At the r²SCAN level, Zr2AuZn [P4/mmm] shows a magnitude of CQ(Au) of 231 MHz and a highest pure quadrupole resonance frequency of gold of 116 MHz.
According to r2SCAN+rVV10, CsAu3S2 [P-3m1] has a magnitude of CQ(Au) of 622 MHz and a highest pure quadrupole resonance frequency of gold of 312 MHz.
According to r²SCAN, La6Ir2Pt [P-31m] has a magnitude of CQ(Ir) of 55.7 MHz, a highest pure quadrupole resonance frequency of iridium of 27.8 MHz, a principal component of the electric field gradient at the platinum site of 4.56 ×10²¹ V/m² and a ηQ(Pt) of 0.00.
At the r²SCAN level, BaOs(PO4)2 [C2/m] shows a magnitude of CQ(Os) of 825 MHz and a highest pure quadrupole resonance frequency of osmium of 422 MHz.
According to r²SCAN, Pt3Cu2Au [P-3m1] has a magnitude of CQ(Au) of 33.3 MHz and a highest pure quadrupole resonance frequency of gold of 16.7 MHz.
According to r²SCAN, Na2OsCdH6 [P-3m1] has a magnitude of CQ(Os) of 414 MHz and a highest pure quadrupole resonance frequency of osmium of 207 MHz.
At the r²SCAN level, RaFeAsO [P4/nmm] shows a magnitude of CQ(As) of 31.1 MHz, a highest pure quadrupole resonance frequency of arsenic of 15.6 MHz, a principal component of the electric field gradient at the oxygen site of -0.51 ×10²¹ V/m², a ηQ(O) of 0.00, a magnitude of CQ(O) of 0.314 MHz and a highest pure quadrupole resonance frequency of oxygen of 0.094 MHz.
At the r²SCAN level, Ba2Au2In [Cmmm] shows a magnitude of CQ(Au) of 377 MHz and a highest pure quadrupole resonance frequency of gold of 199 MHz.
According to r²SCAN, Ba2Pd6AuP [C2/m] has a magnitude of CQ(Au) of 635 MHz and a highest pure quadrupole resonance frequency of gold of 320 MHz.
At the r²SCAN level, Bi4Au3O12 [Im-3] shows a magnitude of CQ(Au) of 198 MHz and a highest pure quadrupole resonance frequency of gold of 99.7 MHz.
According to r²SCAN, Sr3Ir4Ga4 [I-43m] has a magnitude of CQ(Ir) of 317 MHz and a highest pure quadrupole resonance frequency of iridium of 158 MHz.
According to r²SCAN, CaIrZnGe2 [I-4m2] has a magnitude of CQ(Ir) of 148 MHz and a highest pure quadrupole resonance frequency of iridium of 73.9 MHz.
According to r²SCAN, Rb2BaOsO4 [I-4] has a magnitude of CQ(Os) of 652 MHz, a highest pure quadrupole resonance frequency of osmium of 326 MHz and a ηQ(O) of 0.33.
According to r²SCAN, BaIr2Sn2 [I4/mmm] has a magnitude of CQ(Ir) of 81.7 MHz and a highest pure quadrupole resonance frequency of iridium of 40.8 MHz.
According to r²SCAN, MgAu2 [Cmcm] has a magnitude of CQ(Au) of 137 MHz and a highest pure quadrupole resonance frequency of gold of 68.8 MHz.
At the r²SCAN level, SrAu2(SO4)4 [Fddd] shows a magnitude of CQ(Au) of 99.9 MHz and a highest pure quadrupole resonance frequency of gold of 51.6 MHz.